Calculated properties

Calculations on a neutral K vacancy (10-fold site) in K4W2OCl10 in I4/mmm (34-atom cell, from the pure elements) with r²SCAN yield a formation energy of 2.76 eV.

Calculations on V(As)⁰ (next to 2 Ni, 2 Pd and 3 Zr) in monoclinic Ni₃PdZr₃As₄ in Pm (33-atom cell, from the pure elements) with r²SCAN+rVV10 (remark: doubtful: it includes the strain energy of another functional's geometry) yield a formation energy of 3.33 eV.

Calculations on V(Se)⁰ (site 1 of 5) in monoclinic Pb₇SSe₅Te in Cm (42-atom cell, from the pure elements) with LDA (remark: doubtful: it includes the strain energy of another functional's geometry) yield a formation energy of 2.49 eV.

With r²SCAN, we obtain for V(Ni)⁰ in tetragonal NiPtFe₂ in I4/mmm (32-atom cell, from the pure elements) a formation energy of 1.78 eV.

With r²SCAN+rVV10, we obtain for In(Tl)⁰ (site 2 of 2) in monoclinic In₂Tl₃I₅ in C2/m (30-atom cell, from the pure elements) a formation energy of 0.49 eV.

Calculations on a neutral La vacancy in LaIrRhSnP in P4/nmm (30-atom cell, from the pure elements) with OFR2 (remark: doubtful: it includes the strain energy of another functional's geometry) yield a formation energy of 4.77 eV.

Calculations on Oᵢ⁰ in tetragonal SnPd₄Sr₂Sb₃ in P4̄m2 (30-atom cell, from the pure elements) with GGA-PBEsol yield a formation energy of -2.00 eV.

Calculations on a neutral Si vacancy in MoSi in P4/nmm (32-atom cell, Mo-rich) with PET-MAD-S 1.6 (machine-learned potential) yield a formation energy of 1.87 eV.